First-principles data

When an antiparallel bilayer of SnS2 on H-MoTe2 with its upper layer shifted 1/6 of the cell's long diagonal from AbA AcB stacking (sites lettered from the bottom, anions in capitals, strained to a common lattice, AbA BaC is at 1/3) is calculated with r2SCAN+rVV10 (remark: not checked against measurements), the energy relative to AbA BaC stacking is 55.03 meV per unit cell, the interlayer spacing between the facing atomic planes is 3.696 Å and the electrostatic potential step (vacuum above minus below) is -36.0 mV.